Calculated properties

pristine GaAs(001) c(4×4)β, neutral Si atom on As's site, 1.28 nm² cell by r2SCAN+rVV10 (remark: this method missed its lab check) -> segregation energy from layer 8 to the surface layer, negative if favorable -0.85 eV, segregation energy from the eighth atomic layer to the second atomic layer (a fourfold site next to two anions) (negative if favourable) -0.72 eV, segregation energy from the eighth atomic layer to the second atomic layer (a threefold site next to one anion) (negative if favourable) -0.31 eV, segregation energy E(L4) − E(L8) -0.03 eV, 8th-to-6th-layer segregation energy (negative if favourable) 0.03 eV
H-terminated Ge(111), neutral S atom on Ge's site, 1.25 nm² cell by RPBE//r2SCAN+rVV10 (remark: r2SCAN+rVV10 missed its lab check; includes a rearrangement of the surface; the dopant has lost some of that site's bonds) -> segregation energy from layer 8 to the surface layer, negative if favorable -0.67 eV
pristine GaAs(001) c(4×4)β, neutral O atom on As's site, 1.28 nm² cell by RPBE//r2SCAN+rVV10 (remark: r2SCAN+rVV10 missed its lab check; includes a rearrangement of the surface; the dopant has lost some of that site's bonds) -> segregation energy from layer 8 to the surface layer, negative if favorable 0.27 eV, segregation energy from the eighth atomic layer to the second atomic layer (a fourfold site next to two anions) (negative if favourable) -0.47 eV, segregation energy from the eighth atomic layer to the second atomic layer (a threefold site next to one anion) (negative if favourable) -0.96 eV, 8th-to-6th-layer segregation energy (negative if favourable) -0.08 eV